ZrAu6Zn in C2/m; r2SCAN; stiffness coefficient c44: 41.0 GPa; stiffness coefficient c55: 20.2 GPa; stiffness coefficient c66: 36.7 GPa; stiffness coefficient c15: -18.1 GPa; stiffness coefficient c25: -3.3 GPa; stiffness coefficient c35: 12.4 GPa
tin monoxide (SnO) in I4/m, tetragonal; r²SCAN+rVV10 (remark: elastically unstable); stiffness coefficient c11: 16.2 GPa; stiffness coefficient c12: 15.8 GPa; stiffness coefficient c13: 3.1 GPa; stiffness coefficient c33: 92.5 GPa; stiffness coefficient c44: -6.1 GPa; stiffness coefficient c66: 12.0 GPa
NH4NaLi2(SO4)2 in C2; r2SCAN; stiffness coefficient c11: 57.3 GPa; stiffness coefficient c12: 20.5 GPa; stiffness coefficient c13: 22.8 GPa; stiffness coefficient c22: 70.8 GPa; stiffness coefficient c23: 23.9 GPa; stiffness coefficient c33: 55.2 GPa
Cr₅C₂ in C2/c, monoclinic; r2SCAN; stiffness coefficient c46: -22.2 GPa